rhombohedral C2TiV2 (#166) was studied in DFT (r2SCAN), where its imaginary part of the interband dielectric function at 3 eV equals 16 and its imaginary part of the interband dielectric function at 5 eV equals 9.8.
hexagonal InNdRh (#189) was studied in DFT (r2SCAN), where its imaginary part of the interband dielectric function at 0.5 eV equals 99, its imaginary part of the interband dielectric function at 0.75 eV equals 58, its imaginary part of the interband dielectric function at 1 eV equals 32, its imaginary part of the interband dielectric function at 1.25 eV equals 27, its imaginary part of the interband dielectric function at 1.5 eV equals 18 and its imaginary part of the interband dielectric function at 2 eV equals 17.
rhombohedral Ca2In2Mg15 (#166) was studied in DFT (r2SCAN), where its imaginary part of the interband dielectric function at 0.5 eV equals 134, its imaginary part of the interband dielectric function at 0.75 eV equals 81, its imaginary part of the interband dielectric function at 1 eV equals 65, its imaginary part of the interband dielectric function at 1.25 eV equals 58, its imaginary part of the interband dielectric function at 1.5 eV equals 44 and its imaginary part of the interband dielectric function at 2 eV equals 18.
CaCr4O8 (R-3m) was studied in r²SCAN+U, where its imaginary part of the interband dielectric function at 3 eV equals 0.05 and its imaginary part of the interband dielectric function at 5 eV equals 5.3.
tetragonal GaLaPt2Zn (#119) was studied in DFT (r2SCAN), where its imaginary part of the interband dielectric function at 0.5 eV equals 83, its imaginary part of the interband dielectric function at 0.75 eV equals 47, its imaginary part of the interband dielectric function at 1 eV equals 35, its imaginary part of the interband dielectric function at 1.25 eV equals 26, its imaginary part of the interband dielectric function at 1.5 eV equals 15 and its imaginary part of the interband dielectric function at 2 eV equals 8.1.
tetragonal Co3Ti2Zn (#123) was studied in DFT (r2SCAN), where its imaginary part of the interband dielectric function at 3 eV equals 24 and its imaginary part of the interband dielectric function at 5 eV equals 10.
Within DFT (r2SCAN), orthorhombic CuIrZn2 (#59) is found to have an imaginary part of the interband dielectric function at 3 eV of 9.9 and an imaginary part of the interband dielectric function at 5 eV of 7.4.
hexagonal Cu2NiSc3Zn3 (#189) was studied in DFT (r2SCAN), where its imaginary part of the interband dielectric function at 3 eV equals 9.6 and its imaginary part of the interband dielectric function at 5 eV equals 7.6.
tetragonal CrPtTi2 (#123) was studied in DFT (r2SCAN), where its imaginary part of the interband dielectric function at 3 eV equals 20 and its imaginary part of the interband dielectric function at 5 eV equals 11.
Within DFT (r2SCAN), tetragonal CoNNi2Zn (#123) is found to have an imaginary part of the interband dielectric function at 0.5 eV of 30, an imaginary part of the interband dielectric function at 0.75 eV of 27, an imaginary part of the interband dielectric function at 1 eV of 27, an imaginary part of the interband dielectric function at 1.25 eV of 24, an imaginary part of the interband dielectric function at 1.5 eV of 20 and an imaginary part of the interband dielectric function at 2 eV of 12.
Within r²SCAN+rVV10, monoclinic ordered PdTe1.5Se0.5 (#12) is found to have an imaginary part of the interband dielectric function at 3 eV of 8.4 and an imaginary part of the interband dielectric function at 5 eV of 3.8.
Within DFT (r2SCAN), tetragonal CuRh2Y3 (#123) is found to have an imaginary part of the interband dielectric function at 0.5 eV of 49, an imaginary part of the interband dielectric function at 0.75 eV of 35, an imaginary part of the interband dielectric function at 1 eV of 30, an imaginary part of the interband dielectric function at 1.25 eV of 22, an imaginary part of the interband dielectric function at 1.5 eV of 16 and an imaginary part of the interband dielectric function at 2 eV of 9.9.
Within DFT (r2SCAN), orthorhombic As2AuPd5 (#71) is found to have an imaginary part of the interband dielectric function at 0.5 eV of 89, an imaginary part of the interband dielectric function at 0.75 eV of 68, an imaginary part of the interband dielectric function at 1 eV of 42, an imaginary part of the interband dielectric function at 1.25 eV of 27, an imaginary part of the interband dielectric function at 1.5 eV of 22 and an imaginary part of the interband dielectric function at 2 eV of 15.
Within DFT (r2SCAN), Zr3Rh4Ge2Si2 (Immm) is found to have an imaginary part of the interband dielectric function at 0.5 eV of 46, an imaginary part of the interband dielectric function at 0.75 eV of 24, an imaginary part of the interband dielectric function at 1 eV of 18, an imaginary part of the interband dielectric function at 1.25 eV of 25, an imaginary part of the interband dielectric function at 1.5 eV of 27 and an imaginary part of the interband dielectric function at 2 eV of 23.
monoclinic Ge2O6Sb (#15) was studied in DFT (r2SCAN), where its imaginary part of the interband dielectric function at 0.5 eV equals 2.9, its imaginary part of the interband dielectric function at 0.75 eV equals 2.0, its imaginary part of the interband dielectric function at 1 eV equals 2.5, its imaginary part of the interband dielectric function at 1.25 eV equals 1.9, its imaginary part of the interband dielectric function at 1.5 eV equals 0.51 and its imaginary part of the interband dielectric function at 2 eV equals 0.02.
Within DFT (r2SCAN), tetragonal CuLaPtSn2 (#119) is found to have an imaginary part of the interband dielectric function at 3 eV of 11 and an imaginary part of the interband dielectric function at 5 eV of 9.2.
Within DFT (r2SCAN), monoclinic PtSSe2Y4 (#10) is found to have an imaginary part of the interband dielectric function at 0.5 eV of 48, an imaginary part of the interband dielectric function at 0.75 eV of 30, an imaginary part of the interband dielectric function at 1 eV of 16, an imaginary part of the interband dielectric function at 1.25 eV of 9.1, an imaginary part of the interband dielectric function at 1.5 eV of 5.9 and an imaginary part of the interband dielectric function at 2 eV of 4.6.
tetragonal Au2RhTa (#119) was studied in DFT (r2SCAN), where its imaginary part of the interband dielectric function at 3 eV equals 23 and its imaginary part of the interband dielectric function at 5 eV equals 9.5.
Within DFT (r2SCAN), cubic InLaNi4 (#216) is found to have an imaginary part of the interband dielectric function at 3 eV of 13 and an imaginary part of the interband dielectric function at 5 eV of 12.
Within DFT (r2SCAN), hexagonal In2Pd3Sr (#194) is found to have an imaginary part of the interband dielectric function at 3 eV of 6.7 and an imaginary part of the interband dielectric function at 5 eV of 4.0.
orthorhombic RuSbTe (#31) was studied in DFT (r2SCAN), where its imaginary part of the interband dielectric function at 3 eV equals 21 and its imaginary part of the interband dielectric function at 5 eV equals 12.
Within DFT (r2SCAN), orthorhombic Rh2Sc7Se2 (#44) is found to have an imaginary part of the interband dielectric function at 3 eV of 11 and an imaginary part of the interband dielectric function at 5 eV of 7.5.
Within r²SCAN+rVV10, RbSrSnSe3 (Cmcm) is found to have an imaginary part of the interband dielectric function at 0.5 eV of 0.00, an imaginary part of the interband dielectric function at 0.75 eV of 0.00, an imaginary part of the interband dielectric function at 1 eV of 0.00, an imaginary part of the interband dielectric function at 1.25 eV of 0.00, an imaginary part of the interband dielectric function at 1.5 eV of 0.00 and an imaginary part of the interband dielectric function at 2 eV of 0.48.
orthorhombic Ni3Si2 (#62) was studied in DFT (r2SCAN), where its imaginary part of the interband dielectric function at 3 eV equals 9.1 and its imaginary part of the interband dielectric function at 5 eV equals 11.